compound & case & functional & remark & log10 of the net rate per site in s⁻¹ at 150 °C, for this reaction in the absence of competing ones & log10 of the net rate per site in s⁻¹ at 250 °C, for this reaction in the absence of competing ones & log10 of the net rate per site in s⁻¹ at 350 °C, for this reaction in the absence of competing ones & log10 of the net rate per site in s⁻¹ at 450 °C, for this reaction in the absence of competing ones \\
\hline
amorphous SiO2 with 4.1 OH per nm² & reaction O-H* + IMe → O* and (IMe·H)* (IMe = 1,3-dimethylimidazol-2-ylidene), 1.45 nm² cell, gas at 10 Pa & transition-state theory on rev-vdW-DF2//r²SCAN+rVV10 & this method missed its lab check on sticking probabilities; no saddle was found; one patch of a glass that a learned potential made; the product can fall back, so it assumes a further step that takes 1 s; the reference surface relaxed to a lower form; the slab has a lower form & 4.4 & 4.4 & 3.2 & 0.9 \\